Relaxed structures from a DFT study of these cases:
- an O vacancy with 2 Al in place of 2 Hf beside it near the interface of monoclinic HfO2(001) on amorphous SiO2
- an O vacancy near the interface of monoclinic HfO2(001) on amorphous SiO2

They can include metastable forms and reference structures, such as a clean host or a free molecule. Learned potentials proposed many of the starting structures, and made any amorphous part.

A periodic cell (Al2Hf48O177Si39, charge +1, net moment 1 μB), relaxed in r2SCAN:
266
Lattice="11.4649 0 0 0.1224 11.5557 0 0 0 26.6217" pbc="T T T"
O 10.555 1.813 0.116
O 0.576 4.074 0.063
O 2.936 8.645 0.086
O 7.995 8.821 0.104
O 3.521 11.331 0.104
O 1.231 6.737 0.215
O 6.249 4.17 0.331
O 2.859 2.31 0.522
O 9.695 5.305 0.509
O 0.652 9.321 0.522
O 7.518 0.255 0.638
Hf 5.748 11.401 0.7
O 5.518 7.042 0.75
Hf 3.612 6.793 0.964
Hf 10.061 9.015 0.977
Hf 0.852 2.24 1.224
Hf 7.856 4.49 1.271
Hf 9.194 0.78 1.416
Hf 4.814 3.195 1.391
Hf 0.206 5.589 1.58
Hf 2.487 10.105 1.554
Hf 6.898 7.987 1.679
O 1.278 0.323 1.788
O 8.397 2.684 1.84
O 3.724 4.916 1.784
O 5.959 9.741 1.923
O 10.708 7.356 2.006
O 5.564 1.463 2.386
O 10.218 10.696 2.42
O 1.003 3.786 2.547
O 7.829 6.179 2.472
O 3.38 8.375 2.58
O 8.695 8.682 2.729
O 10.902 1.757 2.751
O 1.769 6.286 2.822
O 3.953 10.982 2.787
O 6.393 4.028 2.862
O 3.627 2.859 3.232
O 10.394 5.119 3.218
O 8.222 0.56 3.308
O 1.339 9.752 3.283
O 5.961 7.58 3.505
Hf 0.313 0.018 3.66
Hf 7.247 2.304 3.713
Hf 2.727 4.634 3.697
Hf 9.587 6.986 3.709
Hf 4.941 9.37 3.762
Hf 4.083 1.073 4.038
Hf 10.957 3.371 4.149
Hf 1.881 7.95 4.136
Hf 8.767 10.31 4.112
Hf 6.415 5.702 4.188
O 2.046 0.802 4.426
O 8.956 3.041 4.535
O 4.427 5.364 4.538
O 6.76 10.034 4.499
O 11.328 7.587 4.561
O 5.977 1.326 5.077
O 1.408 3.66 5.103
O 8.312 5.951 5.118
O 10.653 10.57 5.069
O 3.761 8.262 5.183
O 11.259 1.494 5.346
O 6.714 3.799 5.447
O 2.18 6.11 5.423
O 9.046 8.409 5.371
O 4.483 10.75 5.37
O 3.716 2.108 5.912
O 10.597 4.44 5.928
O 1.48 9.014 5.928
O 8.396 11.325 5.965
O 6.061 6.634 6.071
Hf 1.715 1.763 6.281
Hf 10.962 8.672 6.32
Hf 6.393 10.997 6.324
Hf 8.596 4.083 6.363
Hf 4.043 6.378 6.403
Hf 10.017 0.466 6.723
Hf 5.443 2.753 6.767
Hf 0.88 5.09 6.757
Hf 7.802 7.383 6.781
Hf 3.234 9.675 6.756
O 6.842 9.162 7.15
O 2.277 11.48 7.063
O 9.11 2.29 7.18
O 11.451 6.906 7.208
O 4.564 4.587 7.261
O 6.351 1.066 7.73
O 1.792 3.401 7.707
O 11.008 10.319 7.679
O 8.659 5.697 7.757
O 4.143 7.988 7.803
O 0.238 1.336 7.942
O 9.47 8.244 8.003
O 4.906 10.558 7.966
O 7.135 3.631 8.092
O 2.572 5.938 8.054
O 11.226 4.733 8.534
O 2.138 9.328 8.525
O 9.007 0.168 8.575
O 4.362 2.411 8.558
O 6.763 7.077 8.738
Hf 1.222 11.152 8.875
Hf 8.107 1.93 8.998
Hf 3.427 4.196 8.992
Hf 10.347 6.571 8.992
Hf 5.843 8.889 8.999
Hf 4.877 0.604 9.347
Hf 0.277 2.942 9.338
Hf 2.651 7.583 9.428
Hf 9.555 9.872 9.358
Hf 7.187 5.245 9.458
O 2.843 0.265 9.707
O 7.571 9.715 9.75
O 9.786 2.616 9.927
O 0.652 7.101 9.907
O 5.24 4.573 10.134
O 2.093 3.188 10.299
O 11.493 10.062 10.257
O 6.738 1.016 10.392
O 9.054 5.575 10.353
O 4.554 7.761 10.429
O 0.509 0.945 10.546
O 5.273 10.297 10.54
O 2.976 5.638 10.636
O 7.684 3.497 10.669
O 9.803 8.013 10.658
O 4.388 1.699 11.106
O 11.329 4.145 11.087
O 2.224 8.813 11.13
O 9.333 11.072 11.137
Al 9.499 3.985 11.159
Hf 2.389 1.236 11.498
O 6.727 6.111 11.505
Hf 6.092 2.705 11.572
Hf 0.208 8.185 11.623
Al 11.045 11.303 11.605
Hf 4.724 5.971 11.714
Hf 7.381 10.598 11.739
Hf 3.947 9.534 11.879
Hf 1.548 4.665 12.017
Hf 8.418 7.018 12.275
O 7.576 8.772 12.264
O 2.984 11.145 12.422
O 1.452 6.888 12.617
O 10.792 9.759 12.667
O 2.46 2.954 12.803
O 4.969 3.917 12.764
O 9.296 4.476 12.857
O 0.272 0.535 13.008
O 10.389 6.761 12.992
O 4.018 7.816 13.042
O 5.59 10.741 13.032
O 7.075 2.164 13.172
O 3.3 5.491 13.318
O 8.276 11.398 13.475
O 0.449 4.651 13.624
Si 2.727 6.97 13.621
Si 3.841 3.11 13.653
O 4.332 1.552 13.762
Si 10.429 5.244 13.761
O 1.281 9.744 14.121
Si 4.867 0.102 14.198
Si 7.623 1.102 14.227
O 7.957 6.827 14.221
Si 0.584 11.262 14.372
O 3.594 3.561 15.145
O 2.264 7.484 15.081
O 6.181 0.568 15.17
O 4.038 10.82 15.161
O 10.702 10.982 15.241
O 1.553 0.454 15.337
O 10.141 5.101 15.361
O 8.851 8.997 15.433
Si 1.418 8.803 15.482
Si 8.105 7.554 15.647
O 8.09 1.79 15.651
O 11.376 8.54 15.948
Si 10.183 9.655 16.037
Si 2.805 11.173 16.155
O 6.663 7.814 16.33
Si 6.681 1.595 16.476
O 5.725 2.873 16.547
Si 4.319 3.72 16.558
O 2.184 9.73 16.581
O 4.564 5.292 16.746
O 8.901 6.735 16.819
Si 10.088 5.638 16.886
O 11.481 6.339 17.332
O 3.287 0.493 17.352
O 3.291 3.139 17.646
O 4.455 7.827 17.607
O 9.935 10.037 17.57
Si 6.004 8.326 17.7
O 6.246 9.918 17.777
O 6.777 0.85 17.869
Si 4.035 6.288 17.916
O 9.844 4.527 18.084
O 2.463 6.161 18.092
Si 2.901 1.736 18.334
O 1.331 1.64 18.634
Si 0.967 6.327 18.634
Si 6.799 11.046 18.79
O 6.569 7.715 19.108
Si 9.843 10.524 19.097
O 4.809 5.772 19.235
O 10.575 0.32 19.258
O 8.262 10.753 19.411
O 0.517 5.074 19.548
O 0.881 7.684 19.492
O 3.824 1.643 19.631
Si 10.56 4.293 19.555
Si 0.195 1.392 19.767
O 10.833 2.755 19.928
O 5.694 11.213 19.945
Si 6.041 6.472 20.01
O 10.492 9.432 20.098
O 7.256 5.449 20.232
O 1.643 10.023 20.423
Si 0.495 8.858 20.506
Si 4.625 0.736 20.692
O 9.682 4.859 20.787
O 0.957 0.903 21.128
Si 8.229 4.994 21.445
O 5.665 1.705 21.451
O 5.433 6.853 21.472
Si 1.999 11.168 21.539
O 3.587 11.539 21.556
O 7.673 3.55 22.003
O 5.175 4.215 21.976
O 0.456 8.366 22.056
Si 6.174 2.978 22.299
Si 5.028 5.725 22.566
O 8.251 6.158 22.598
O 1.562 10.555 22.988
O 3.549 5.853 23.142
Si 0.667 9.241 23.407
O 6.081 2.443 23.835
O 6.017 5.851 23.842
Si 7.428 6.601 23.944
O 10.699 9.698 23.974
O 7.177 8.17 24.231
O 10.223 0.644 24.327
O 11.255 2.966 24.431
O 1.781 4.592 24.387
O 8.273 10.458 24.533
O 3.59 1.429 24.596
Si 3.27 5.151 24.585
O 1.345 8.378 24.595
O 10.8 5.509 24.752
Si 9.82 10.742 24.816
Si 4.876 2.42 24.894
O 4.235 3.891 24.945
Si 0.381 4.332 25.069
Si 11.15 1.583 25.215
O 8.226 6.02 25.233
Si 7.305 9.399 25.3
O 1.195 1.077 25.689
O 3.489 6.19 25.745
Si 9.748 6.214 25.753
O 5.97 10.164 25.756
Si 2.829 1.1 25.99
O 10.204 7.718 26.017
Si 1.43 8.219 26.196
O 5.303 1.832 26.367
O 10.014 10.755 26.434

A periodic cell (Al2Hf48O177Si39), relaxed in r2SCAN:
266
Lattice="11.4649 0 0 0.1224 11.5557 0 0 0 26.6217" pbc="T T T"
O 10.518 1.861 0.146
O 0.535 4.111 0.09
O 2.921 8.673 0.122
O 7.966 8.851 0.113
O 3.493 11.366 0.116
O 1.207 6.765 0.24
O 6.234 4.192 0.327
O 2.829 2.348 0.521
O 9.648 5.356 0.507
O 0.63 9.351 0.549
O 7.506 0.305 0.624
Hf 5.737 11.449 0.682
O 5.492 7.068 0.793
Hf 3.584 6.82 1.011
Hf 10.035 9.052 1.002
Hf 0.821 2.276 1.255
Hf 7.824 4.533 1.291
Hf 9.167 0.82 1.443
Hf 4.785 3.223 1.372
Hf 0.172 5.625 1.606
Hf 2.465 10.142 1.585
Hf 6.868 8.04 1.706
O 1.255 0.364 1.807
O 3.694 4.933 1.782
O 8.382 2.732 1.861
O 5.921 9.797 1.919
O 10.679 7.395 2.024
O 5.528 1.495 2.351
O 10.188 10.736 2.438
O 7.799 6.225 2.488
O 0.971 3.826 2.564
O 3.355 8.413 2.605
O 10.878 1.793 2.782
O 1.75 6.324 2.826
O 8.668 8.727 2.752
O 3.91 11.015 2.818
O 6.364 4.068 2.865
O 3.601 2.898 3.222
O 10.361 5.16 3.235
O 8.184 0.603 3.312
O 1.303 9.791 3.296
O 5.95 7.647 3.529
Hf 0.289 0.06 3.695
Hf 7.231 2.361 3.729
Hf 2.706 4.673 3.71
Hf 9.562 7.035 3.746
Hf 4.917 9.423 3.789
Hf 4.047 1.12 4.043
Hf 8.744 10.361 4.143
Hf 10.936 3.415 4.182
Hf 6.396 5.752 4.204
Hf 1.851 7.992 4.161
O 2.013 0.843 4.439
O 4.399 5.452 4.501
O 6.735 10.094 4.512
O 8.936 3.067 4.566
O 11.299 7.627 4.592
O 5.948 1.387 5.071
O 1.384 3.716 5.106
O 8.295 6.01 5.133
O 10.628 10.627 5.095
O 3.728 8.328 5.189
O 11.24 1.551 5.394
O 6.699 3.863 5.439
O 2.151 6.167 5.426
O 9.031 8.474 5.406
O 4.464 10.805 5.397
O 3.677 2.148 5.879
O 10.57 4.498 5.944
O 1.45 9.072 5.939
O 8.369 11.4 5.973
O 6.036 6.683 6.078
Hf 1.692 1.811 6.316
Hf 8.57 4.13 6.395
Hf 4.013 6.441 6.404
Hf 10.937 8.729 6.37
Hf 6.371 11.048 6.35
Hf 5.402 2.806 6.743
Hf 9.986 0.519 6.779
Hf 0.855 5.147 6.778
Hf 7.771 7.442 6.819
Hf 3.196 9.739 6.78
O 4.468 4.607 7.149
O 2.237 11.538 7.092
O 9.111 2.356 7.239
O 6.821 9.237 7.161
O 11.452 6.977 7.256
O 1.721 3.443 7.696
O 10.974 10.372 7.715
O 6.332 1.121 7.752
O 8.637 5.746 7.765
O 4.096 8.05 7.789
O 0.197 1.362 8.021
O 4.882 10.617 8.006
O 7.11 3.672 8.085
O 2.545 5.986 8.055
O 9.45 8.286 8.066
O 4.303 2.46 8.462
O 2.093 9.391 8.539
O 8.943 0.217 8.601
O 11.204 4.803 8.557
O 6.756 7.17 8.708
Hf 3.428 4.265 8.973
Hf 5.794 8.961 9.033
Hf 1.211 11.212 8.952
Hf 8.043 1.993 9.051
Hf 10.369 6.652 9.069
Hf 4.885 0.703 9.358
Hf 0.209 3.004 9.359
Hf 7.188 5.32 9.431
Hf 2.617 7.643 9.443
Hf 9.507 9.938 9.421
O 2.856 0.362 9.692
O 5.198 4.928 9.832
O 7.512 9.709 9.801
O 9.717 2.65 9.987
O 0.645 7.181 9.988
O 2.026 3.294 10.273
O 11.421 10.181 10.302
O 9.07 5.632 10.361
O 4.531 7.865 10.375
O 6.72 1.04 10.466
O 2.961 5.685 10.643
O 0.555 1.03 10.674
O 7.575 3.571 10.738
O 5.225 10.375 10.676
O 9.859 8.089 10.784
O 4.387 2.004 10.907
O 11.246 4.186 11.096
O 2.22 8.879 11.107
Al 9.413 4.035 11.21
O 9.228 11.064 11.173
O 6.783 6.24 11.398
Hf 2.529 1.409 11.454
Hf 4.809 6.115 11.561
Al 10.914 11.493 11.596
Hf 0.276 8.333 11.764
Hf 7.305 10.535 11.797
Hf 6.153 2.551 11.868
Hf 1.474 4.74 11.945
Hf 3.866 9.587 12.052
Hf 8.492 7.005 12.302
O 7.634 8.752 12.349
O 2.965 11.308 12.411
O 1.499 6.801 12.531
O 5.104 4.188 12.602
O 2.603 3.105 12.784
O 9.276 4.739 12.859
O 4.154 7.609 12.931
O 11.401 10.11 12.865
O 10.814 0.934 13.107
O 10.468 6.93 13.134
O 5.008 1.488 13.227
O 7.541 2.363 13.295
O 5.468 10.431 13.308
O 3.219 5.436 13.443
O 8.095 11.371 13.514
Si 3.793 3.91 13.553
O 0.426 4.657 13.603
Si 2.713 7.101 13.624
O 2.2 8.841 13.748
Si 10.474 5.367 13.807
Si 11.374 11.283 14.061
Si 5 0.204 14.156
O 7.925 6.769 14.244
Si 7.776 1.156 14.302
O 1.329 11.537 14.803
O 4.049 3.352 15.005
O 3.808 0.034 15.189
O 6.262 0.666 15.225
O 10.342 10.872 15.237
O 2.376 7.06 15.261
Si 1.763 8.58 15.322
O 10.226 5.185 15.408
O 0.178 8.627 15.59
Si 8.027 7.377 15.718
O 8.998 8.682 15.697
O 8.249 1.715 15.789
Si 2.515 11.233 15.843
Si 10.33 9.476 16.055
O 6.588 7.822 16.309
O 2.479 9.667 16.271
Si 4.467 3.627 16.534
Si 6.803 1.579 16.557
O 5.922 2.913 16.734
O 4.49 5.22 16.73
O 8.598 6.393 16.902
Si 9.982 5.565 16.957
O 2.283 0.544 17.171
O 3.339 2.979 17.474
O 11.214 6.49 17.509
O 4.348 7.775 17.547
O 10.403 9.81 17.625
Si 5.887 8.308 17.667
O 6.148 9.9 17.798
O 6.831 0.791 17.932
Si 3.898 6.24 17.853
O 2.315 6.098 18.016
O 9.872 4.357 18.073
Si 2.741 1.674 18.209
Si 0.865 6.319 18.676
Si 6.886 10.955 18.783
O 1.386 2.031 18.981
Si 10.033 10.466 19.046
O 6.435 7.699 19.08
O 10.7 0.321 19.183
O 3.913 1.133 19.164
O 4.643 5.773 19.218
O 8.414 10.599 19.187
Si 10.497 4.232 19.594
O 0.444 5.036 19.572
O 0.935 7.639 19.591
Si 0.181 1.437 19.883
Si 5.888 6.469 19.978
O 10.693 2.716 20.11
O 5.934 11.141 20.08
O 7.108 5.45 20.197
O 10.589 9.476 20.199
Si 4.665 0.658 20.511
O 1.738 9.986 20.462
Si 0.572 8.843 20.575
O 9.558 4.898 20.727
O 0.899 0.829 21.219
O 5.499 1.878 21.16
Si 8.11 5.019 21.393
O 5.314 6.893 21.444
O 3.495 0.05 21.475
Si 2.05 11.158 21.558
O 7.547 3.577 21.951
O 5.052 4.284 21.964
O 0.518 8.367 22.124
Si 6.03 3.012 22.176
O 8.165 6.188 22.54
Si 4.943 5.787 22.57
O 1.68 10.541 23.025
O 3.483 5.931 23.187
Si 0.726 9.271 23.452
O 5.917 2.354 23.665
O 5.966 5.904 23.82
Si 7.388 6.635 23.913
O 10.766 9.778 23.992
O 7.146 8.201 24.224
O 10.177 0.697 24.354
O 1.766 4.592 24.425
O 11.213 3.01 24.46
O 8.297 10.447 24.525
O 3.492 1.454 24.587
Si 3.246 5.178 24.614
O 1.359 8.389 24.64
Si 4.807 2.415 24.828
O 10.797 5.561 24.767
Si 9.829 10.772 24.834
O 4.235 3.915 24.893
Si 0.355 4.37 25.098
Si 11.106 1.628 25.246
O 8.218 6.05 25.176
Si 7.297 9.423 25.299
O 1.144 1.103 25.718
Si 9.72 6.261 25.749
O 5.969 10.211 25.733
O 3.474 6.187 25.795
Si 2.78 1.128 26.005
O 10.17 7.766 26.022
Si 1.418 8.246 26.24
O 5.275 1.857 26.3
O 10.005 10.787 26.451

A periodic cell (Al2Hf48O177Si39, charge -1, net moment 1 μB), relaxed in r2SCAN:
266
Lattice="11.4649 0 0 0.1224 11.5557 0 0 0 26.6217" pbc="T T T"
O 10.527 1.859 0.147
O 0.55 4.11 0.094
O 2.925 8.669 0.126
O 7.975 8.842 0.114
O 3.502 11.363 0.113
O 1.198 6.77 0.224
O 6.253 4.191 0.334
O 2.842 2.345 0.534
O 9.671 5.357 0.51
O 7.515 0.295 0.635
O 0.639 9.358 0.552
Hf 5.744 11.445 0.701
O 5.486 7.066 0.812
Hf 3.577 6.819 1.038
Hf 10.044 9.055 1.007
Hf 0.831 2.279 1.26
Hf 7.843 4.531 1.298
Hf 9.177 0.82 1.449
Hf 4.808 3.223 1.389
Hf 0.189 5.629 1.61
Hf 2.479 10.146 1.589
Hf 6.879 8.029 1.709
O 1.265 0.366 1.802
O 3.711 4.925 1.788
O 8.396 2.729 1.855
O 5.94 9.79 1.921
O 10.691 7.397 2.018
O 5.546 1.493 2.356
O 10.205 10.737 2.434
O 7.818 6.224 2.489
O 0.994 3.828 2.57
O 3.374 8.423 2.608
O 8.682 8.728 2.749
O 10.889 1.799 2.776
O 1.787 6.335 2.8
O 3.937 11.026 2.806
O 6.385 4.068 2.872
O 10.389 5.168 3.24
O 8.21 0.609 3.321
O 3.643 2.909 3.255
O 1.329 9.803 3.304
O 5.973 7.648 3.537
Hf 0.307 0.071 3.699
Hf 7.25 2.364 3.744
Hf 2.723 4.677 3.718
Hf 9.577 7.04 3.75
Hf 4.937 9.428 3.79
Hf 4.07 1.118 4.062
Hf 8.763 10.359 4.148
Hf 10.951 3.417 4.193
Hf 6.417 5.753 4.217
Hf 1.869 7.996 4.166
O 2.033 0.871 4.423
O 4.42 5.457 4.5
O 6.755 10.096 4.505
O 8.95 3.092 4.554
O 11.318 7.638 4.573
O 5.969 1.391 5.068
O 1.41 3.713 5.115
O 8.318 6.008 5.133
O 10.652 10.627 5.087
O 3.753 8.328 5.189
O 11.251 1.551 5.371
O 2.167 6.165 5.403
O 9.05 8.471 5.4
O 4.482 10.809 5.381
O 6.716 3.864 5.457
O 3.708 2.12 5.938
O 1.473 9.046 5.944
O 10.594 4.483 5.956
O 8.392 11.38 5.978
O 6.06 6.678 6.086
Hf 1.7 1.82 6.319
Hf 8.588 4.146 6.415
Hf 4.03 6.448 6.403
Hf 10.954 8.728 6.37
Hf 6.389 11.042 6.354
Hf 10.006 0.519 6.777
Hf 5.432 2.817 6.777
Hf 0.877 5.154 6.792
Hf 7.796 7.439 6.835
Hf 3.221 9.74 6.781
O 2.223 11.518 7.029
O 9.107 2.346 7.2
O 4.494 4.618 7.154
O 11.442 6.967 7.228
O 6.84 9.226 7.16
O 6.355 1.124 7.717
O 1.767 3.449 7.712
O 11.004 10.369 7.697
O 8.665 5.754 7.768
O 4.136 8.045 7.792
O 0.223 1.387 7.978
O 2.559 6.009 8.017
O 4.906 10.613 7.976
O 7.142 3.695 8.114
O 9.47 8.302 8.064
O 2.144 9.408 8.533
O 9.004 0.225 8.608
O 4.415 2.52 8.579
O 11.258 4.822 8.574
O 6.794 7.162 8.733
Hf 1.219 11.211 8.907
Hf 8.091 2.009 9.043
Hf 3.459 4.311 8.985
Hf 5.79 8.934 9.036
Hf 10.385 6.665 9.081
Hf 4.923 0.693 9.348
Hf 0.285 3.018 9.379
Hf 9.531 9.925 9.443
Hf 7.184 5.33 9.507
Hf 2.641 7.637 9.463
O 2.87 0.415 9.579
O 7.526 9.717 9.802
O 9.767 2.707 9.943
O 5.213 4.948 9.883
O 0.645 7.26 9.937
O 2.138 3.268 10.292
O 11.445 10.2 10.277
O 6.798 0.998 10.355
O 9.089 5.631 10.362
O 4.542 7.856 10.408
O 0.554 1.045 10.593
O 2.955 5.698 10.588
O 5.228 10.356 10.596
O 7.621 3.506 10.781
O 9.858 8.111 10.784
O 4.515 1.703 11.109
O 11.348 4.162 11.114
O 2.241 8.874 11.095
Al 9.514 4.072 11.208
O 9.255 11.088 11.204
Hf 2.529 1.35 11.39
O 6.773 6.254 11.494
Al 10.96 11.502 11.558
Hf 4.743 6.009 11.694
Hf 7.289 10.66 11.705
Hf 0.316 8.337 11.8
Hf 6.359 2.423 11.963
Hf 1.613 4.667 12.046
Hf 3.895 9.579 12.004
O 2.847 11.226 12.293
O 1.466 6.747 12.436
Hf 8.46 7.107 12.353
O 7.73 8.923 12.439
O 5.009 3.955 12.5
O 2.566 2.91 12.842
O 9.356 4.763 12.847
O 11.378 10.136 12.829
O 7.469 0.846 12.98
O 10.907 0.963 13.046
O 4.109 7.714 12.967
O 5.57 10.685 13.087
O 3.306 5.488 13.237
O 10.463 6.983 13.159
O 4.77 1.688 13.639
Si 4.005 3.192 13.56
O 7.242 3.174 13.614
O 0.468 4.69 13.637
Si 2.673 7.034 13.57
O 1.934 8.743 13.694
Si 10.518 5.413 13.802
Si 11.343 11.296 14.031
Si 8.196 1.952 14.074
Si 4.966 0.155 14.242
O 7.905 6.825 14.272
O 3.74 11.017 14.755
O 1.205 11.54 14.925
O 3.815 3.581 15.077
O 10.195 10.859 15.091
O 2.257 6.974 15.202
Si 1.558 8.456 15.273
O 10.237 5.238 15.405
O 5.866 0.316 15.562
O 11.434 8.557 15.551
O 8.001 1.705 15.692
Si 7.957 7.404 15.759
O 8.806 8.789 15.782
Si 2.495 11.049 15.753
Si 10.201 9.521 16.008
O 2.25 9.532 16.272
O 6.495 7.753 16.352
Si 6.619 1.413 16.48
Si 4.371 3.623 16.575
O 5.732 2.756 16.698
O 4.574 5.183 16.903
O 8.606 6.44 16.916
O 2.743 0.467 16.962
Si 9.988 5.609 16.95
O 3.213 3.014 17.529
O 11.211 6.526 17.539
O 4.284 7.761 17.616
O 10.374 9.934 17.556
Si 5.821 8.293 17.703
O 6.067 9.881 17.818
O 6.886 0.766 17.935
Si 3.883 6.216 17.936
O 9.879 4.383 18.049
O 2.298 6.033 18
Si 2.76 1.584 18.113
O 1.268 1.672 18.696
Si 0.876 6.312 18.681
Si 6.848 10.941 18.766
Si 9.953 10.401 19.037
O 6.402 7.695 19.111
O 3.85 1.172 19.217
O 8.34 10.462 19.198
O 10.537 0.266 19.332
O 4.554 5.83 19.366
Si 10.5 4.226 19.562
O 0.433 5.045 19.587
O 1.024 7.615 19.612
Si 0.151 1.359 19.816
O 10.772 2.711 20.024
Si 5.867 6.486 20.037
O 10.561 9.344 20.107
O 5.907 11.154 20.075
O 7.083 5.449 20.215
O 1.685 10.008 20.442
Si 4.642 0.659 20.519
Si 0.565 8.821 20.551
O 9.54 4.84 20.71
O 0.944 0.876 21.163
O 5.465 1.876 21.192
Si 8.1 4.995 21.388
O 3.493 0.014 21.488
O 5.37 6.919 21.529
Si 2.037 11.171 21.536
O 7.54 3.554 21.95
O 5.059 4.293 22.001
O 0.504 8.377 22.113
Si 6.022 3.006 22.192
O 8.173 6.156 22.547
Si 4.966 5.792 22.62
O 1.641 10.566 23.003
O 3.501 5.943 23.224
Si 0.712 9.283 23.439
O 5.931 2.355 23.685
O 5.987 5.886 23.873
Si 7.409 6.623 23.923
O 10.746 9.773 23.981
O 7.168 8.194 24.224
O 10.186 0.695 24.355
O 1.78 4.577 24.427
O 11.216 3.01 24.465
O 8.29 10.456 24.531
O 3.504 1.457 24.598
Si 3.253 5.173 24.638
O 1.362 8.419 24.635
Si 4.82 2.414 24.846
O 10.818 5.565 24.77
Si 9.826 10.774 24.834
O 4.247 3.913 24.916
Si 0.367 4.367 25.102
Si 11.115 1.627 25.249
O 8.244 6.048 25.185
Si 7.301 9.418 25.304
O 1.155 1.107 25.717
O 5.973 10.202 25.744
O 3.468 6.176 25.824
Si 9.744 6.265 25.756
Si 2.79 1.129 26.014
O 10.185 7.774 26.018
Si 1.42 8.255 26.236
O 5.288 1.855 26.314
O 10.011 10.786 26.448
